r2SCAN meta-GGA run on Ge9Si7 [Pmm2], neutral Si vacancy (site 4 of 7), 32-atom cell finished: average nearest-neighbor outward relaxation at the defect site = -0.159 Å, displacement d_max of the most displaced host atom = 1.152 Å
MS0 run on Mg3Cd5Te8 [Pm], As substituting for Te (site 4 of 8), 1 in 16 (remark: doubtful: it includes the strain energy of another functional's geometry) finished: ΔE_sub = 1.84 eV
HSEsol run on MgRu2Ge2 [I4/mmm], Li substituting for Mg, 1 in 5 finished: electronic DOS in a window of about ±0.4 eV centered on the Fermi energy = 0.309 states/eV per atom
DFT (PBEsol) run on SrMnF6 [R-3m, rhombohedral] finished: mean atomic volume = 12.3 Å³ per atom
DFT (PBEsol) run on MgGdAg [P31m, trigonal], substitutional Y impurity at the Gd site, substituted fraction x = 1/9 (remark: not the ground state) finished: unit cell dimension a = 7.592 Å, unit-cell parameter c = 4.177 Å, average nearest-neighbor distance at the 11-coordinate dopant site = 3.258 Å, atomic volume change ΔΩ/Ω_0 = -0.262 %
PET-OMAD-S (machine-learned potential) run on SrCu3Ge2 [C2/m, monoclinic] finished: lowest optical-branch frequency at the BZ center (negative for an imaginary mode) = 56.52 cm⁻¹
r2SCAN meta-GGA run on PbHfO3 [P-1, triclinic], substitutional N impurity at the O site (next to 3 Hf), substituted fraction x = 1/18 finished: ΔE_sub = 5.13 eV
EAM (force field) run on Ni7Al [I4/mmm, tetragonal] finished: bulk elastic modulus = 177 GPa